Simulation summary

DFT-r2SCAN run on niobium arsenide Nb4As3 (Cmcm) finished: Young's modulus E = 230 GPa, elastic anisotropy index Aᵁ = 0.27
DFT-r2SCAN run on Ni2Cu intermetallic (P-3m1) finished: Young's modulus E = 226 GPa
DFT-r2SCAN run on B14Fe76Nb10 metallic glass (remark: a learned potential made the glass; the density missed its lab check) finished: elastic modulus = 135.509 GPa, mean coordination by solid-angle shells = 12.275, mean bond length by solid-angle shells = 2.549 Å
DFT-r2SCAN run on a-N35Zr65 (remark: a learned potential made the glass) finished: elastic modulus = 134.139 GPa
DFT-r2SCAN run on B34Fe60Nb6 metallic glass (remark: a learned potential made the glass; the density missed its lab check) finished: elastic modulus = 202.522 GPa, mean coordination by solid-angle shells = 11.690, mean bond length by solid-angle shells = 2.411 Å
DFT-r2SCAN run on B25Fe70Ni5 metallic glass (remark: a learned potential made the glass) finished: elastic modulus = 170.310 GPa
DFT-r2SCAN run on Ni69Si31 metallic glass (remark: a learned potential made the glass) finished: elastic modulus = 121.124 GPa
DFT-r2SCAN run on Hf28Ni66Si6 metallic glass (remark: a learned potential made the glass; the density missed its lab check) finished: elastic modulus = 114.997 GPa, mean coordination by solid-angle shells = 11.880, mean bond length by solid-angle shells = 2.645 Å
DFT-r2SCAN run on a-B22Fe56P22 (remark: a learned potential made the glass) finished: elastic modulus = 146.664 GPa
DFT-r2SCAN run on Al21Cu26Zr53 metallic glass (remark: a learned potential made the glass; the density missed its lab check) finished: elastic modulus = 73.958 GPa, mean coordination by solid-angle shells = 12.117, mean bond length by solid-angle shells = 2.977 Å
DFT-r2SCAN run on amorphous Ti49Nb29Si13Zr9 (remark: a learned potential made the glass; the density missed its lab check) finished: elastic modulus = 91.284 GPa, mean coordination by solid-angle shells = 12.237, mean bond length by solid-angle shells = 2.933 Å
DFT-r2SCAN run on Al6B20Fe74 metallic glass (remark: a learned potential made the glass) finished: elastic modulus = 173.853 GPa
DFT-r2SCAN run on Co0.9B0.1 metallic glass (remark: a learned potential made the glass) finished: elastic modulus = 142.477 GPa
DFT-r2SCAN run on nickel manganese sulfide Ni3MnS4 (P-43m) finished: Young's modulus E = 75.6 GPa, Poisson's coefficient ν = 0.23, bulk modulus −V(∂P/∂V) = 47.5 GPa, elastic anisotropy index Aᵁ = 0.47